Calculated properties

Task: estimate the r2SCAN on HSE06 geometries result for the (V_O–V_Al) defect complex in theta-Al2O3 (charge 0, spin 1/2, on the Al site with 4 O at a mean 1.77 Å and the O site with 3 Al at a mean 1.83 Å, about Cs symmetry, nucleus: Al with 6 O at 1.85 to 2.04 Å, 1.89 Å from the atom with the most spin, mean of 2 alike) (remark: the isotropic part lacks core polarization).
Answer: ²⁷Al Fermi contact coupling A_iso -24.8 MHz and axial hyperfine coupling constant b of ²⁷Al with A∥ = a + 2b 1.06 MHz

Task: estimate the rev-vdW-DF2//r2SCAN+rVV10 result for the reaction [C5H7O2]* + Hf(NMe2)4 → NMe2* + [C5H7O2]Hf(NMe2)3* (Hf(NMe2)4 = tetrakis(dimethylamido)hafnium) at a full inhibitor layer of acetylacetone (enol) (bound by Hacac → C5H7O2* + ½ H2; 3.4 per nm²) on clean TiN (100) facet (slab cell with a surface area of 1.78 nm²) (remark: not checked against measurements; from a constrained structure, not a true saddle; its electronic state is in doubt).
Answer: energy barrier with respect to the adsorbed state 3.87 eV

Task: estimate the hybrid DFT (HSE06) result for BaCu2Sb2 (P4/nmm) (r2SCAN structure).
Answer: ρλ along the a axis at constant λ 14.8 ×10⁻¹⁶ Ω m², resistivity–mean free path product for transport along c, constant-λ approximation 64.6 ×10⁻¹⁶ Ω m² and resistivity scaling figure of merit ρλ (constant-λ approximation, from orientation-averaged σ) 19.9 ×10⁻¹⁶ Ω m²

Q: What does r2SCAN+rVV10 give for the reaction Si-N + H2 → Si-H + H-N of one molecule with one Si-N bond in amorphous silicon nitride with excess silicon and 13 at.% incorporated H (SiN:H, simulated as Si52N56H16) (for one representative 1.75 Å Si–N bond, attacked Si coordinated by 4 N, leaving N by 3 Si, at 125° and 127° to the breaking bond) (remark: not checked against measurements; the glass is a bond-switching model)?
A: The pre-reactive complex energy relative to the separated reactants (free molecule and empty glass) is -0.15 eV.

Task: estimate the r2SCAN ΔSCF on r2SCAN+rVV10 geometries result for a surface Ru atom (bonded to H and 9 Ru, and to C of the adsorbate; 0.1 Å above the adsorbate-free surface's top heavy atom; one of 3 alike) beside reacted Mo(C6H6)2 (split into C12H10Mo (on Ru) and 2 × H (on Ru)) on Ru(0001) (clean surface) (areal coverage of 0.99 per square nanometer) (remark: its lab check passed, but had no case like this; other products may be lower).
Answer: Ru 3d5/2 XPS peak position on a Fermi-referenced binding-energy scale calibrated with one measured line 279.82 eV, ruthenium 3d5/2 core-electron binding energy shift (ΔCEBE) from the same level in the substrate -0.17 eV, ΔBE_initial(Ru 3d5/2) vs. substrate peak -0.19 eV and final-state term of ΔE_B(Ru 3d5/2) relative to the substrate peak 0.02 eV

Q: What does r2SCAN on r2SCAN+rVV10 geometries give for a surface O atom (bonded to Si, and to In of the adsorbate; 1.6 Å below the adsorbate-free surface's top heavy atom) beside the adsorbed product of the step O-H* + (O)2InMe* → (O)3In* + CH4 (earlier: InMe3 binds at O-H and loses Me as CH4, then the grafted group loses Me as CH4 to another O-H) on amorphous SiO2 surface at a coverage of 4.1 OH per nm² (areal coverage of 0.69 per square nanometer) (remark: one small patch, and a learned potential made the glass; the surface is metastable, as it has a lower form; the product may have lower forms)?
A: The ground-state Bader charge of O is -1.47 e and the Bader charge on O in the core-hole state, including the charge of the hole is -0.84 e.

Task: estimate the B2GP-PLYP-D3(BJ)//ωB97X-D3(BJ) result for the reaction SiCl3(SH)(g) + e⁻ → SiCl3⁻(g) + SH(g) (remark: not checked against measurements).
Answer: thermodynamic threshold (T = 0 K) 0.90 eV

Task: estimate the ωB97M-V/SMD//B3LYP-D4 result for the aqueous cleavage of the Si-N bond of Si(NH2)2(OH)-NHSiH3 (a cluster model of silicon nitride) by OH⁻ with N(CH3)4⁺ (3 further explicit waters, etchant at 1 mol/L, its parts already together, associative path) (remark: this method missed its lab check).
Answer: ΔG(separated reactants → product complex) at 25 °C -29.9 kJ mol⁻¹

Q: What does DFT-PBEsol give for tetragonal (P42/nmc) ZrO2 with Gd on 6.25% of the cation sites and compensating vacancies on 1.56% of the O sites (clamped to the polar phase's (111) plane at -2% biaxial strain, in its own lowest orientation, one quasi-random Zr30Gd2O63 cell) (remark: not checked against measurements)?
A: The mean high-frequency relative permittivity is 5.49.

Task: estimate the r2SCAN+rVV10 result for the band of the scissor of CH2 bonded to C and Zn (one mode per cell) at the reacting site after the step O-H* + ZnEt2 → O-ZnEt* + C2H6 on HfO2(-111) (monoclinic, hydroxylated, terminal OH 2.3/nm², bridging OH 2.3/nm²) (A_cell = 1.3 nm²) (remark: such values missed their lab check in r2SCAN+rVV10; the product may have lower forms).
Answer: harmonic normal-mode frequency 1446 cm-1

Task: estimate the transition-state theory on rev-vdW-DF2//r2SCAN+rVV10 result for the reaction Ru(tmm)(CO)3 → C7H5O3Ru* + H* (by C-H scission; Ru(tmm)(CO)3 = tricarbonyl(trimethylenemethane)ruthenium) at a full inhibitor layer of acetic acid (bound by AcOH → C2H3O2* + ½ H2; 7.4 per nm²) on bare W(110) slab (1.48 nm² surface unit cell, gas-phase pressure of 10 Pa) (remark: not checked against measurements; from a constrained structure, not a true saddle; the inhibitors move aside, over an unknown barrier; with estimated vibrations).
Answer: log10 of the forward rate constant from the adsorbed state (s⁻¹) at 250 °C -38.2

Q: What does DFT (r2SCAN) give for a Ga atom (bonded to 4 O; 4.00 Å from the defect) at an O vacancy (charge +2; the missing O was bonded to 1 Ga and 3 Zn; nearest metals Zn at 2.2 Å, Ga at 2.5 Å, Zn at 2.6 Å, Zn at 2.7 Å and Zn at 3.4 Å) in a-InGaZnO (In:Ga:Zn = 1:3:6) (remark: such values missed their lab check; a learned potential made the glass)?
A: The ⁷¹Ga QCC (C_Q) is 24.9 MHz and the EFG tensor asymmetry is 0.70.

Q: What does DFT (r2SCAN) give for H interstitial in amorphous In-Ga-Zn-O (In:Ga:Zn = 1:4:1) (remark: a learned potential made the glass; not checked against measurements; in r2SCAN it would probably ionise first at some sites)?
A: The lowest single-hop barrier, standard deviation over sites (q = -1, H moves among the metals) is 0.38 eV.

Q: What does r2SCAN+rVV10 give for perovskite SrTiO3 with 4 Ca for Sr in 8 formula units (one quasi-random cell, (110) film clamped to the lattice of SrRuO3, space group P1, pseudocubic axes a ≤ b) (remark: not checked against measurements; the perovskite cell's tilts and polarity may come from its cation order; functionals give different space groups; for one orientation of the dopants; the cell is polar, so this may be a frozen ferroelectric's response; omits the quantum motion that keeps real SrTiO3 non-polar; includes local shifts around the defects)?
A: The polarization estimated from nominal ionic charges is 28.0 μC cm⁻².

Q: What does RPBE//rev-vdW-DF2 give for the reaction Ru(tmm)(CO)3* → Ru(CH2C(CH)CH2)(CO)3* + H* on Ru/Si-terminated CsCl-type RuSi(110) precovered with 2.4 tmm per nm² (1.7 nm² cell, tmm: trimethylenemethane)?
A: The transition-state level on the energy profile, with the gas-phase reactant as zero is 2.59 eV and the transition-state energy relative to that on the clean surface, both referenced to the gas phase is 0.90 eV.

Q: What does transition-state theory with Eckart tunneling on ωB97M-V//ωB97X-D3(BJ) give for the gas-phase silylation Ir(MeCp)(cod) + SiH4 → Ir(SiH3)(cod) + MeCpH (MeCpH: 1-methylcyclopentadiene, cod: 1,5-cyclooctadiene) (remark: not checked against measurements; in ωB97M-V at 300 °C it's limited by the products' separation, so only an upper bound)?
A: The log₁₀[k_∞(100 °C)/(cm³ molec⁻¹ s⁻¹)] is -35.5, the log₁₀[k_∞(200 °C)/(cm³ molec⁻¹ s⁻¹)] is -29.2, the log₁₀[k_∞(300 °C)/(cm³ molec⁻¹ s⁻¹)] is -25.3 and the log₁₀[k_∞(400 °C)/(cm³ molec⁻¹ s⁻¹)] is -23.2.